When gaseous Ir(SiH3)(CO) (name: carbonyl(silyl)iridium) is calculated with ωB97M-V without VV10//ωB97X-D3(BJ) (remark: not checked against measurements), the isotropic static electronic polarizability is 12.6 Å³.
When gaseous TiCp2Cl2 (name: dichlorobis(cyclopentadienyl)titanium) is calculated with ωB97M-V without VV10//ωB97X-D3(BJ) (remark: not checked against measurements), the isotropic static electronic polarizability is 24.6 Å³.
We ran ωB97M-V without VV10//ωB97X-D3(BJ) on gaseous BMe(AsH3) (name: (arsine)(methyl)boron) (remark: not checked against measurements; a ground state's spin is unsure) and found that its isotropic static electronic polarizability is 11.8 Å³.
When gaseous CrO2Cl(NH2) (name: amidochlorodioxochromium) is calculated with ωB97M-V without VV10//ωB97X-D3(BJ) (remark: not checked against measurements), the isotropic static electronic polarizability is 9.63 Å³.
When gaseous TaCl3 (name: tantalum trichloride) is calculated with ωB97M-V without VV10//ωB97X-D3(BJ) (remark: not checked against measurements; a ground state's spin is unsure; spin-contaminated), the isotropic static electronic polarizability is 13.2 Å³.
When gaseous SiMe2(SMe) (name: (methanethiolato)dimethylsilicon) is calculated with ωB97M-V without VV10//ωB97X-D3(BJ) (remark: not checked against measurements), the isotropic static electronic polarizability is 14.0 Å³.
When gaseous GeCp2 (name: bis(cyclopentadienyl)germanium) is calculated with ωB97M-V without VV10//ωB97X-D3(BJ) (remark: not checked against measurements), the isotropic static electronic polarizability is 22.3 Å³.
When gaseous HfHCl2 (name: dichlorohydridohafnium) is calculated with ωB97M-V without VV10//ωB97X-D3(BJ) (remark: not checked against measurements), the isotropic static electronic polarizability is 11.2 Å³.
When gaseous AlMe2(OH2) (name: aquadimethylaluminium) is calculated with ωB97M-V without VV10//ωB97X-D3(BJ) (remark: not checked against measurements), the isotropic static electronic polarizability is 13.6 Å³.
We ran ωB97M-V without VV10//ωB97X-D3(BJ) on gaseous HfF(OH)3 (name: fluorotrihydroxohafnium) (remark: not checked against measurements) and found that its isotropic static electronic polarizability is 7.37 Å³.
When gaseous InEtCl2 (name: dichloro(ethyl)indium) is calculated with ωB97M-V without VV10//ωB97X-D3(BJ) (remark: not checked against measurements), the isotropic static electronic polarizability is 13.4 Å³.
When gaseous ZrCl(OH)3 (name: chlorotrihydroxozirconium) is calculated with ωB97M-V without VV10//ωB97X-D3(BJ) (remark: not checked against measurements), the isotropic static electronic polarizability is 9.87 Å³.